Calculated properties

r²SCAN+rVV10 gives a loss peak (mostly the scissor of NH2 bonded to Si; the lower in wavenumber of 2 such) in the infrared difference spectrum (after less before, reacting groups only, field normal to the surface, 20 cm-1 line width) of the step N-H* + Hf(NEtMe)4 → N-Hf(NEtMe)3* + HNEtMe on α-cristobalite SiO₂(101) slab bearing 4.9 NH₂ per square nanometer of surface (1.6 nm² supercell) (remark: not checked against measurements; one of several forms of this termination; the product may have lower forms) an IIR lost per cell (one line of equal height) of 53 km/mol.